Simulation summary

r2SCAN predicts that tetragonal La3Ni4P4O2 (space group I4/mmm) has a mean Bader basin volume (La) of 19.7 Å³, a mean Bader basin volume (Ni) of 12.1 Å³, a mean Bader basin volume (P) of 19.7 Å³ and a mean Bader basin volume (O) of 13.0 Å³.
r2SCAN gives Zn8Se7S (space group F-43m) a mean Bader basin volume (Zn) of 14.5 Å³, a mean Bader basin volume (Se) of 30.6 Å³ and a mean Bader basin volume (S) of 27.6 Å³.
r2SCAN gives orthorhombic Sc5Ga (space group Cmmm) a mean Bader basin volume (Sc) of 19.0 Å³ and a mean Bader basin volume (Ga) of 35.5 Å³.
r2SCAN gives orthorhombic CaZnOSe (space group Cmc2_1) a mean Bader basin volume (Ca) of 13.3 Å³, a mean Bader basin volume (Zn) of 12.7 Å³, a mean Bader basin volume (O) of 15.9 Å³ and a mean Bader basin volume (Se) of 34.1 Å³.
r2SCAN predicts that clinoenstatite (MgSiO3) (space group P2_1/c) has a mean Bader basin volume (Mg) of 4.7 Å³, a mean Bader basin volume (Si) of 2.8 Å³ and a mean Bader basin volume (O) of 14.8 Å³.
r2SCAN gives tetragonal Y2Rh5P2 (space group P4/mmm) a mean Bader basin volume (Y) of 13.4 Å³, a mean Bader basin volume (Rh) of 17.8 Å³ and a mean Bader basin volume (P) of 14.4 Å³.
r2SCAN gives tetragonal Ti5IrZn2 (space group I4/mmm) a mean Bader basin volume (Ti) of 11.7 Å³, a mean Bader basin volume (Ir) of 28.1 Å³ and a mean Bader basin volume (Zn) of 18.7 Å³.
r2SCAN gives triclinic Y2Cr3O12 (space group P-1) a mean Bader basin volume (Y) of 12.3 Å³, a mean Bader basin volume (Cr) of 6.7 Å³ and a mean Bader basin volume (O) of 14.1 Å³.